Calculations on a W substitutional on In neighboring the O self-interstitial in InGaZnO4 in P2/m (Ga and Zn ordered in rows, charge +3, on the In site with 6 O at 2.17 to 2.23 Å and the O site with 1 Ga at 1.94 Å and 3 In at 2.21 to 2.23 Å, atom: O with 1 O at 1.44 Å and 1 W at 2.01 Å, part of the defect) with r²SCAN yield a ground-state Bader charge of O of -0.60 e. Calculations on the etch step (*Ge)GeF3 + HF(g) → *GeH + GeF4(g) (HF breaking the last Ge-Ge back bond; once the site has reacted with 2 F2) on Ge(100)-(2×1):F with one F per dimer atom (supercell cross-section 1.28 nm²) with HSE06-D3(BJ)//r²SCAN+rVV10 (remark: not checked against measurements; may include the relief of strain in an etched pit) yield a ΔE_rxn with reactants and products at infinite separation of 0.31 eV. Calculations on the reaction [C4H9S]* + TiCl4 → Cl* + [C4H9S]TiCl3 at a full inhibitor layer of butanethiol (bound by BuSH → C4H9S* + ½ H2; 5.6 per nm²), less one molecule per cell, on clean TiN(100) (simulation cell cross-section 1.78 nm²) with r²SCAN+rVV10 (remark: not checked against measurements; from a constrained structure, not a true saddle; the reference layer relaxed to a lower form) yield a transition-state level, with the zero of energy at the separated reactants of 0.42 eV. Calculations on the elementary step BHCl2* + * → BHCl* + Cl* on Mo(110) with optB88-vdW//rev-vdW-DF2 (remark: the same calculation in rev-vdW-DF2 missed its lab check) yield an ETS − EIS, with the adsorbed reactant as initial state of 0.05 eV and an Ea,app (from the gas-phase reactant) of -2.27 eV. Calculations on a Gd substitutional on Si in zircon-type ZrSiO4 with DD-RSH-CAM (remark: the carriers may be the host's own; a charge may not be stable; this method missed its lab check) yield a maximum stable charge state, q_max of 3 e. Calculations on the reaction [C2H2N3]* + Mo(CO)6 → [C2H2N3]Mo(CO)5* + CO at a full inhibitor layer of 1,2,4-triazole (bound by triazole + NH2* → C2H2N3* + NH3; 3.4 per nm²), less one molecule per cell, on non-crystalline Si3N4 with 4.3 surface NH2 and 4.3 surface NH per square nanometer (1.16 nm² periodic slab, gas held at 10 Pa) with transition-state theory on r²SCAN+rVV10 (remark: not checked against measurements; its edge-sharing tetrahedra may be unusually reactive; one patch of a glass that a learned potential made; the slab has a lower form; with estimated vibrations) yield a log10 of the desorption rate constant of the gaseous product in s⁻¹ at 250 °C of 12.6 and a lg of the reactive collision probability at the surface at 250 °C of -10.3. With rev-vdW-DF2, we obtain for the band of the Si-H stretch of SiH bonded to three Si (one mode per cell) at the reacting site after the step SiH2Cl2(g) → SiHCl2* + H* (at two bonded surface atoms (bare Ge and bare Ge)) on otherwise H-covered Si(110) (1.3 nm² cell) (remark: the product may have lower forms) an average bond length for the stretching mode of 1.504 angstrom. Calculations on gaseous SiHF(OSiH3)2 with ωB97X-D3(BJ) yield a dipole moment μ of 1.44 D. With ωB97M-V//r²SCAN+rVV10, we obtain for OH on fluorinated β-Ga2O3(010) (2.9 terminal F and 8.7 bridging F per nm²) (associative (non-dissociative) adsorption at 0.73 nm⁻²) (remark: not checked against measurements; the surface is metastable, as it has a lower form) an adsorption energy, defined as E(adsorbate/surface) − E(surface) − E(free adsorbate) of -1.28 eV. With r²SCAN+rVV10, we obtain for an unsupported 5-cation-layer Hf0.5Zr0.5O2 (101) slab cleaved from the tetragonal P42/nmc phase (layered order with alternate Hf and Zr planes, 3.6 × 3.6 × 5.2 Å reference cell for indices, -3% biaxial lattice strain, no surface passivation) (remark: not checked against measurements) a xx component of the bulk stress tensor at equal strain (x along the 6.95 Å in-plane cell vector, positive for tension) of -0.81 GPa, a bulk stress σyy at the same strain (y in-plane and perpendicular to the 6.95 Å cell edge, tension positive) of 4.93 GPa, a magnitude of the in-plane shearing stress parallel to the cell's 6.95 Å side in a bulk crystal under identical strain of 0.01 GPa, a longitudinal surface stress along the 6.95 Å edge of the surface cell (negative if compressive) of 0.44 N/m, a surface stress σs perpendicular to the 6.95 Å cell vector (negative if compressive) of -2.37 N/m and an absolute shear surface stress along the 6.95 Å lattice vector of 0.01 N/m. With transition-state theory on HSE06-D3(BJ)//r²SCAN+rVV10 with a ωB97M-V cluster correction, we obtain for the etch step (*O)2Si(OH)2 + H2O(g) + H2O(g) → (*O)Si(OH)3 + *OH + H2O(g) (H2O breaking the Si-O back bond, with a second H2O as the proton's relay; once the site has reacted with 1 H2O) on amorphous SiO2 surface with a coverage of 4.1 OH/nm² (initial d(Si-O) = 1.62, 1.63, 1.63, 1.64 Å at the reacting Si, 1.63 Å bond broken, cell area 1.45 nm²) (remark: r2SCAN+rVV10 missed its lab check on barriers; a higher saddle may lie on the way; one patch of a glass that a learned potential made; one site of one small amorphous model; the surface is metastable, as it has a lower form) a log10 of the rate constant in s⁻¹ for reaction from the adsorbed state at 25 °C of -10.8, a log10 of the rate constant in s⁻¹ for reaction from the adsorbed state at 250 °C of -1.6 and a log10 of the rate constant in s⁻¹ for reaction from the adsorbed state at 600 °C of 3.2. Calculations on the reaction RhCl3* + AlI2* → AlClI2* + RhCl2* on the Al/Rh-terminated RhAl(110) surface with optB88-vdW//rev-vdW-DF2 (remark: this method puts whole depositions too far uphill; a pose with a barely broken bond is lower) yield a reaction energy at infinite separation of the adsorbed species of -1.00 eV. With HSE06, we obtain for In-doped polar orthorhombic ZrO2 (Pca2₁) with In on 6.25% of cation sites and charge-compensating vacancies on 1.56% of O sites (stress-free, one Zr30In2O63 SQS, monodomain, 1 = long axis, 3 = polarization direction with fluorite as the nonpolar reference) (remark: not checked against measurements) an elastic modulus C44 of 83 GPa, an elastic modulus C55 of 73 GPa and an elastic modulus C66 of 107 GPa. With PBEsol ΔSCF on r²SCAN+rVV10 geometries, we obtain for a C atom (in C2H7HfO3; bonded to 3 H and O; one of 2 alike) of the adsorbed product of the step O-Hf(OMe)3* + H2O → O-Hf(OH)(OMe)2* + MeOH (earlier: Hf(OMe)4 monomer binds at O-H and loses OMe as MeOH) on hydroxylated m-HfO2(-111) slab with 2.3 singly coordinated and 2.3 bridge-bonded OH groups per nm² of surface (adsorbate coverage of 0.76 per nm²) (remark: not checked against measurements; the product may have lower forms) a C 1s BE shift referenced to C with 3 H and one O as bonded neighbours in Hf(OMe)4 vapour of -0.78 eV. With LDA, we obtain for rutile-phase TiO2 containing 4 Al in place of Ti and 2 vacant O sites per 16 formula units (lowest-energy configuration found, zero stress, space group C2/m, axes of the ideal rutile cell with a ≤ b) (remark: the same calculation in PBEsol on the r2SCAN+rVV10 structure missed its lab check) an optical relative permittivity parallel to a of 5.23, an electronic dielectric constant ε∞ along b of 5.19 and an optical permittivity ε∞ along c of 6.48. With r²SCAN, we obtain for Al interstitial in a-Al2SiO5 (charge state q = 0, lowest-energy site per supercell, averaged over supercells) (remark: a learned potential made the glass) a Bader charge on the Al atom of 2.05 e and a M_tot of 1 Bohr magnetons. Calculations on Co impurity at the bcc W Σ9 (114)[1-10] symmetric tilt GB (substitutional solute on the W site, 1.17 atoms nm⁻²) with PBEsol + Landauer transport (remark: the same calculation in r2SCAN missed its lab check on pure metals' clean boundaries; the functionals differ widely on the added resistance; what a magnetic solute adds depends strongly on the functional; the functionals differ on the solute's moment; may not be converged; its magnetic state is unsure) yield a spin-up areal resistance of 2.62 fΩ m² and a spin-down specific resistance of 2.62 fΩ m². With r²SCAN, we obtain for an In atom (bonded to 5 O; 2.81 Å from the defect) at an O vacancy holding two H (charge 0; as two H on metals; the missing O was bonded to 1 In, 1 Ga and 2 Zn; nearest metals Zn at 2.0 Å, Zn at 2.0 Å, Ga at 2.5 Å, In at 2.8 Å and Zn at 3.1 Å) in amorphous In-Ga-Zn oxide (In:Ga:Zn = 2:1:2) (remark: not checked against measurements; a learned potential made the glass; includes a lasting rearrangement of the glass; with the core hole its sign may differ) an initial-state chemical shift of the In 1s binding energy from its mean in the defect-free film of 0.27 eV and an initial-state chemical shift of the In 1s XPS binding energy from the same atom's defect-free value of 0.06 eV. Calculations on SiHN(CH3)2* → SiN(CH3)2* + H* on the Si-terminated tetragonal WSi2(112) surface with optB88-vdW//rev-vdW-DF2 (remark: not checked against measurements; the surface itself rearranges) yield a reaction energy at infinite separation of the adsorbed species of -0.09 eV. With ωB97M-V//ωB97X-D3(BJ), we obtain for gaseous PdCp(NH2)⁺ (doublet, cation of: amido(cyclopentadienyl)palladium) an Eel(quartet) − Eel(doublet) of 0.43 eV. With r²SCAN+rVV10, we obtain for the •Ge≡O3 defect near the GeO2/Ge(111) interface (5.9 Å into the amorphous GeO2 from interface 2, total charge 0, reaction: Ge• + H2 → Ge-H + H) (remark: one path at one site in one model; not checked against measurements) an EIS relative to neutral DB + H2(g) of -0.11 eV, a transition-state energy, ETS, with the bare neutral dangling bond and H2 in the gas phase as the energy zero of 0.94 eV, a relative energy of the final state (zero: separated neutral dangling bond and H2 gas molecule) of 0.87 eV and an asymptotic reaction energy (separated reactants to separated products) of 1.02 eV. With TASK, we obtain for a C dangling bond back-bonded to three Si atoms near the SiO2/4H-SiC(1-100) interface (d = 1.4 Å into 4H-SiC from interface 2) (remark: one site in one model; the same calculation in HSE06 failed its lab check) a 0/-1 trap level above the valence band edge of 4H-SiC of 1.28 eV. With RPBE on rescaled r²SCAN geometries, we obtain for a free-standing (111) slab, 1.78 nm thick, of Ir in Fm-3m (8-atomic-layer slab, ordered O adsorption on the top side at a coverage of 7.8 × 10¹⁴ atoms/cm²) a density of states at the Fermi energy per conductor atom of 1.13 states/(eV atom). With PBEsol on rescaled r²SCAN geometries, we obtain for an interstitial C atom in TaN in P-6m2 (lowest-energy site, C referenced to CH4 with H2 as by-product) (remark: not checked against measurements) an energy of solution ΔE_sol (ZPE not included) of 7.01 eV and a solution energy including r2SCAN zero-point energy of 6.50 eV.